bare Cu(111), HfCl4 adsorbed on a full inhibitor layer of CF3C2H4SH (bound by CF3C2H4SH → C3H4SF3* + ½ H2; 6.1 per nm²), less one molecule per cell,, 1.48 nm² cell by r²SCAN+rVV10 (remark: the reference layer relaxed to a lower form) -> smallest separation between an Cl atom of the molecule and an H atom of an inhibitor 2.79 angstrom, z(Hf, precursor) − z(top heavy atom, undisturbed layer) 1.9 angstrom, sum of the Bader net atomic charges over the adsorbed molecule 0.04 e